First-principles data

When LiLuCu2As2 [P-3m1] is calculated with DFT-r2SCAN, the volume-normalized absorption cross section of a small nanosphere in water (400–700 nm) is 11 μm²/μm³ and the volume-normalized absorption cross section of a small nanosphere in water (700–1350 nm) is 2.8 μm²/μm³.
When BaCuAl2 [Cmcm] is calculated with DFT-r2SCAN, the compression modulus is 50 GPa.
We ran DFT-r2SCAN on ScVRh4Ga2 [P4/mmm] and found that its V local moment is 1.56 μB and its Rh local moment is 0.07 μB.
When SbSBr [Pnma] is calculated with r²SCAN+rVV10, the Sb–S nearest-neighbor distance is 2.49 Å and the Sb–Br nearest-neighbor distance is 2.93 Å.
We ran r²SCAN+rVV10 on C4H5N3S [P-1] and found that its energy separation between the two highest valence bands is 0.01 eV.
We ran DFT-r2SCAN on Hf4AlGe [I422] and found that its ⟨V_Bader⟩(Hf) is 18.8 Å3, its ⟨V_Bader⟩(Al) is 18.4 Å3 and its ⟨V_Bader⟩(Ge) is 24.3 Å3.
We ran DFT-r2SCAN on SrPdZn [Pnma] and found that its interband imaginary permittivity ε″ at 3 eV is 7.2 and its interband imaginary permittivity ε″ at 5 eV is 2.8.
We ran DFT-r2SCAN on Tb5Ge3C [P63/mcm] and found that its position of the reflectivity dip is 660 nm and its dip reflectivity R_dip is 41 %.
We ran DFT-r2SCAN on V6CrSi [Amm2] and found that its volume-normalized absorption cross section of a small nanosphere in water (400–700 nm) is 10 μm²/μm³ and its volume-normalized absorption cross section of a small nanosphere in water (700–1350 nm) is 3.6 μm²/μm³.
When LaRu [Pnma] is calculated with DFT-r2SCAN, the cell volume per atom is 25.6 Å^3/atom.
When Ca3MnTa3N8 [R-3m] is calculated with DFT-r2SCAN, the net magnetization is 0.00 μ_B/atom.
When monoclinic MnSb2S4 is calculated with r²SCAN+rVV10, the elastic constant C44 is 1.7 GPa, the elastic constant C55 is 15.4 GPa, the elastic constant C66 is 33.7 GPa, the elastic constant C15 is -3.4 GPa, the elastic constant C25 is 0.2 GPa and the elastic constant C35 is -0.1 GPa.
When MgPd2Ag2 [C2/m] is calculated with DFT-r2SCAN, the volume-normalized absorption cross section of a small nanosphere in water (400–700 nm) is 26 μm²/μm³ and the volume-normalized absorption cross section of a small nanosphere in water (700–1350 nm) is 5.6 μm²/μm³.
We ran r²SCAN+rVV10 on Cs4VPo4 [P42/nmc] and found that its modulus of the V atomic spin moment with SO coupling is 1.58 μB.
When CrHfSnO6 [P-31c] is calculated with r²SCAN+U, the modulus of the Cr atomic spin moment with SO coupling is 1.75 μB and the total spin magnetic moment with spin-orbit coupling is 2.00 μB per formula unit.
When Y3V2N6 [I4/mmm] is calculated with DFT-r2SCAN, the V–N nearest-neighbor distance is 1.78 Å and the Y–N nearest-neighbor distance is 2.33 Å.